First-principles data

crystal  system  method  remark  initial-state chemical shift of the O 1s binding energy from its mean in the defect-free film [eV]  defect-induced initial-state shift in the O 1s binding energy of the same atom [eV]
amorphous In-Ga-Zn oxide (In:Ga:Zn = 1:3:2)  O atom (bonded to 1 In and 2 Ga; 3.10 Å from the defect) at an O vacancy (charge 0; the missing O was bonded to 1 In, 1 Ga and 1 Zn; nearest metals Ga at 1.4 Å, Zn at 1.6 Å, In at 2.4 Å, Ga at 3.1 Å and In at 3.4 Å)  r²SCAN  not checked against measurements; a learned potential made the glass; with the core hole its sign may differ  0.07  -0.36
amorphous InGaZnO4 quenched at 270 K/ps  O atom (bonded to 1 Ga and 2 Zn; to 1 Ga and 3 Zn without the defect; 1.86 Å from the defect) at interstitial H (charge +1; as a hydroxyl; nearest metals Zn at 2.2 Å, Ga at 2.4 Å, Zn at 2.6 Å, Zn at 2.7 Å and In at 2.7 Å)  r²SCAN  not checked against measurements; a learned potential made the glass; without the cell's charged background, about 0.2 eV higher per unit of positive charge; with the core hole its sign may differ  -0.48  0.20